First-principles data

* a-InGaZnO4 (cooling rate 270 K/ps), In atom (bonded to 6 O; 2.37 Å from the defect) at an O vacancy (charge 0; the missing O was bonded to 1 In, 1 Ga and 2 Zn; nearest metals Zn at 1.7 Å, Zn at 1.7 Å, Ga at 1.7 Å, In at 2.4 Å and In at 3.4 Å): LAK on r²SCAN geometries (remark: such values missed their lab check, which had only other elements; a learned potential made the glass; includes a lasting rearrangement of the glass) ¹¹⁵In nuclear quadrupole coupling constant (C_Q) -250 MHz